Computed values

- yttrium zirconium indium oxide Y2ZrInO (No. 123): r2SCAN meta-GGA mean interband ε2 from 800 to 2500 nm 28
- MgPd$_5$In$_2$ (I4/mmm): r2SCAN meta-GGA mean interband ε2 from 800 to 2500 nm 26
- Rh2SnP (Pmmn): r2SCAN meta-GGA mean interband ε2 from 800 to 2500 nm 23
- Y$_4$Mg (I4/mmm): r2SCAN meta-GGA mean interband ε2 from 800 to 2500 nm 27
- Ca$_2$TiIr$_4$Si$_3$ (P$\bar{4}$m2): r2SCAN meta-GGA mean interband ε2 from 800 to 2500 nm 24
- CaScZn$_2$ (P4/mmm): r2SCAN meta-GGA mean interband ε2 from 800 to 2500 nm 16
- NbMnCoIr (Pmmm): r2SCAN meta-GGA mean interband ε2 from 800 to 2500 nm 24
- La3RhPd2In2Sn (Amm2): r2SCAN meta-GGA mean interband ε2 from 800 to 2500 nm 32
- AuAlTe (C2/m): r²SCAN+rVV10 mean interband ε2 from 800 to 2500 nm 9.1
- CaYGa2 (Amm2): r2SCAN meta-GGA mean interband ε2 from 800 to 2500 nm 26
- Ca$_6$Pd$_5$Au (Immm): r2SCAN meta-GGA mean interband ε2 from 800 to 2500 nm 39
- YCu$_2$Al$_4$ (Pnma): r2SCAN meta-GGA mean interband ε2 from 800 to 2500 nm 37
- La6Rh2IrN (R3): r2SCAN meta-GGA mean interband ε2 from 800 to 2500 nm 32
- Hf$_2$Zr$_2$Ni$_2$In$_5$ (P2/m): r2SCAN meta-GGA mean interband ε2 from 800 to 2500 nm 35
- La$_2$Ir$_2$Si (C2/c): r2SCAN meta-GGA mean interband ε2 from 800 to 2500 nm 34
- TiFeSi$_2$ (Pbam): r2SCAN meta-GGA mean interband ε2 from 800 to 2500 nm 36